* LiRuSe3 (R-3): SevenNet-l3i5 (machine-learned potential) formation energy -0.46 eV per atom
* TaTi3O8 (R-3): DFT-PBEsol formation energy -2.86 eV per atom
* hexagonal NiWAs2 (P6_3/mmc): DFT-HSE06 formation energy -0.20 eV per atom
* trigonal BaNi2Ge2O8 (P-3): PBE+U formation energy -1.82 eV per atom
* orthorhombic Ti3Co5 (Cmmm): DFT-r2SCAN (remark: doubtful: it includes the strain energy of another functional's geometry) formation energy -0.26 eV per atom
* tetragonal CrFe5In2 (I4/mmm): DFT-r2SCAN (remark: doubtful) formation energy 0.22 eV per atom
* rhombohedral Rh4Fe (R-3m): DFT-r2SCAN (remark: doubtful: it includes the strain energy of another functional's geometry) formation energy -0.01 eV per atom
* rhombohedral Be2Cd3S4Te (R3m): DFT-PBEsol formation energy -0.57 eV per atom
* rhombohedral Zn7S5SeTe (R3m): OFR2 (remark: doubtful: it includes the strain energy of another functional's geometry) formation energy -0.52 eV per atom
* trigonal TaMoCo4 (P-3m1): rSCAN (remark: doubtful: it includes the strain energy of another functional's geometry) formation energy -0.03 eV per atom
* monoclinic SnWSe4 (C2/m): rVV10 formation energy -0.24 eV per atom
* monoclinic SrGaTaSe5 (C2/c): mBEEF formation energy -0.95 eV per atom
* cubic ZrPdAuIn (F-43m): vdW-DF-C09 (remark: doubtful: it includes the strain energy of another functional's geometry) formation energy -0.61 eV per atom
* Ni2AgCuIn8 (P422): DFT-PBEsol formation energy -0.09 eV per atom
* trigonal ordered In0.5Ga0.5P0.75As0.25 (P3m1): DFT-r2SCAN formation energy -0.38 eV per atom
* rhombohedral RuCu3Al3 (R3m): PET-OMat-S (machine-learned potential) formation energy -0.16 eV per atom